Calculated properties

Zr4RhGe (I422); PET-OMAD-S (machine-learned potential); bulk elastic modulus 121 GPa